First-principles data

Calculations on LiZrAu4 (F-43m) with LDA (remark: doubtful: it includes the strain energy of another functional's geometry) yield a ΔH$_f$ of -0.24 eV/atom. With LDA, we obtain for a (11$\bar{2}$0)-oriented film of KBaBi (approx. thickness 12 Å, Rb instead of the outermost K) (remark: doubtful) a WF of 1.96 eV. Calculations on IrRh$_2$CoAl$_4$(11$\bar{2}$0) (R$\bar{3}$m, no. 166) (8.3 Å slab) with r²SCAN yield an avg. NN distance r$_{NN}$ of 2.491 angstrom, a film thickness t from the outermost nuclear positions of 6.418 angstrom and a shortest interatomic contact of 2.419 angstrom. Calculations on a free-standing 2D crystal of Na$_2$HfI$_6$ (R$\bar{3}$, no. 148) (number of layers: 1) with LDA yield a computed electronic band gap of 2.33 eV. Calculations on AuCuSeS$_3$(001) (P2$_1$/m, no. 11) (22.9 Å slab) with MS0 yield a computed E$_g$ (direct) of 1.252 eV. Calculations on the neutral oxygen vacancy (V$_{\mathrm{O}}$) (next to 1 Fe and 1 Ta) in barium iron tantalate (Ba$_2$FeTaO$_6$) (P4/mmm, no. 123) (simulation box of 30 atoms) with HSE06 (remark: not the ground state) yield a total magnetic moment per cell of 13.22 μB and a highest spin magnetic moment among all atomic sites of 4.051 μB. Calculations on a free-standing 2D crystal of In$_4$Se$_3$S with HSE06 yield a computed largest E$_g$ near the Fermi energy of 2.381 eV and a computed energy gap between occupied and unoccupied states of 2.381 eV. With r²SCAN, we obtain for Ti$_2$MoMn$_3$(110) (P4/mmm, no. 123) (6.2 Å slab) (remark: doubtful) an E$_{surf}$ of 2.26 J/m2. With WC, we obtain for niobium-site tantalum (Ta$_{\mathrm{Nb}}$) (site 3 of 3) in Nb$_7$Au (P4/mmm, no. 123) (substitution level 1/28) a mean density of states in a window of roughly ±0.4 eV centred on E$_F$ of 0.902 states/eV per atom. Calculations on the (101) surface of Sr3Au2Sn (P4/mmm) (3.6 Å film) with PBEsol yield an E$_{surf}$ of 0.79 J/m2. Calculations on Ti$_4$MoN$_4$(001) (I4/m, no. 87) (8.4 Å slab) with HSE06 yield a mean density of states in a window of roughly ±0.2 eV centred on E$_F$ of 0.358 states/eV per atom. With OFR2, we obtain for indium-site tin (Sn$_{\mathrm{In}}$) in ZrNi$_4$In (F$\bar{4}$3m, no. 216) (with 25% tin) a mean density of states in a window of roughly ±0.4 eV centred on E$_F$ of 0.855 states/eV per atom. Calculations on Ta$_2$Sn(001) (I4/mmm, no. 139) (9.0 Å slab) with HSE06 yield a computed electronic band gap of 0.00 eV. With r²SCAN, we obtain for Ta$_3$Mo(010) (Immm, no. 71) (6.9 Å slab) an E$_{surf}$ of 2.78 J/m2. Calculations on a neutral Mg-on-Bi antisite in Mg2BiN (R-3m) (28-atom cell) with r²SCAN yield a mean density of states in a window of roughly ±0.4 eV centred on E$_F$ of 0.151 states/eV per atom. Calculations on magnesium-site lithium (Li$_{\mathrm{Mg}}$) (12-fold site) in Mg$_2$Rh (P$\bar{6}$2m, no. 189) (substitution level 1/18) with LDA (remark: doubtful: it includes the strain energy of another functional's geometry) yield a substitutional energy of 0.38 eV.